Calculated properties

formula, system, functional, result
pristine NiAl(110) after an uptake of 4.3 Cl atoms nm⁻², "recoil ejection of Cl from the surface, kick along the outward normal to the Cl atom, which has 1 Cl-Ni and 1 Cl-Al bonds to the surface and is outermost, 0.92 nm² cell at 0 K, one trajectory after a recoil of 4.006 eV", r2SCAN molecular dynamics, normal component of the Cl kinetic energy after 13.01 fs 3.30 eV; normal component of the Cl kinetic energy after 24.18 fs 2.54 eV; normal component of the Cl kinetic energy after 39.81 fs 1.77 eV; normal component of the Cl kinetic energy after 55.18 fs 1.30 eV; normal component of the Cl kinetic energy after 76.79 fs 0.93 eV; normal component of the Cl kinetic energy after 100.16 fs 0.78 eV
initially clean Cu(110) with 16.7 Cl atoms added per nm², "recoil ejection of Cl from the surface, single trajectory, Cl bonded to 2 Cu atoms of the slab and 2.61 Å lower than the highest atom, given 5.866 eV of kinetic energy along the outward normal, 0.72 nm² supercell, T = 0 K", r2SCAN molecular dynamics, normal component of the Cl kinetic energy after 9.37 fs 5.37 eV; normal component of the Cl kinetic energy after 19.5 fs 4.81 eV; normal component of the Cl kinetic energy after 29.69 fs 4.56 eV; normal component of the Cl kinetic energy after 40.27 fs 4.02 eV; normal component of the Cl kinetic energy after 49.9 fs 3.40 eV; normal component of the Cl kinetic energy after 62.9 fs 2.67 eV